tetragonal CuLi (space group P4/nmm) was studied in r²SCAN+rVV10, where its mass per unit volume equals 4.34 g/cm3, its formation energy ΔEcp relative to the most competing phases equals 58 meV/atom, its cohesion energy equals 2.82 eV per atom and its electronic density of states at the Fermi level N(EF) equals 0.35 per eV per atom. Within r²SCAN, the (104̄) surface of triclinic Ag₅CuO₈V₂ (space group P1) (remark: may be polar) is found to have an E_surf of 0.5 J m⁻². Within HSE, triclinic Al₇Mn₃SnTe₁₆Tl (space group P1) is found to have a maximum magnetic moment on an individual atom of 4.53 μ_B and a magnetization of 0.16 T. Within RPBE, the (010) surface of orthorhombic Au₂Hg₂Pd₅Sb (space group Cmmm) is found to have an oxygen adsorption energy calculated with the RPBE functional of 2.61 eV, a DFT-RPBE OOH adsorption energy of 4.30 eV and a DFT-RPBE adsorption energy of atomic oxygen minus that of OOH of -1.69 eV. Within r²SCAN, the (20-21) surface of NiAs-type PtBi (space group P63/mmc) is found to have an E_surf of 0.8 J m⁻². Within HSEsol, monoclinic AgBrCd₁₁Te₁₅Zn₄ (space group Cm) (NM calculation) is found to have a mass per unit volume of 5.77 g/cm3. Co4Mn9O26 (space group P321) was studied in r²SCAN+U+rVV10 (remark: the magnetic order is undecided), where its maximum magnetic moment on an individual atom equals 2.68 μ_B, its magnetization equals 0.81 T and its energy by which FM order is favored over the best competing order equals -1 meV per magnetic atom. monoclinic Co₂Ir₃ (space group C2/m) was studied in r²SCAN, where its maximum magnetic moment on an individual atom equals 1.85 μ_B, its magnetization equals 0.69 T, its absolute value of the spin polarization at EF equals 9 % and its energy by which FM order is favored over the best competing order equals 12 meV per magnetic atom. Within HSE, triclinic Al₈O₂₈PV₇ (space group P1) is found to have a mass per unit volume of 3.46 g/cm3 and a formation energy ΔEcp relative to the most competing phases of 89 meV/atom. Within r²SCAN, tetragonal Ga₄N₅Ni (space group P4̄m2) is found to have a mass per unit volume of 6.08 g/cm3, a formation energy ΔEcp relative to the most competing phases of 117 meV/atom, a cohesion energy of 4.40 eV per atom and an electronic density of states at the Fermi level N(EF) of 0.08 per eV per atom. Within r²SCAN, monoclinic HgIr₂Se₄ (space group P2/m) is found to have a mass per unit volume of 8.69 g/cm3, a formation energy ΔEcp relative to the most competing phases of 101 meV/atom and a cohesion energy of 3.81 eV per atom. Within r²SCAN+U, triclinic Ca₃CeNaO₁₃V₃ (space group P1) is found to have a net magnetization of 0.0 μB/atom.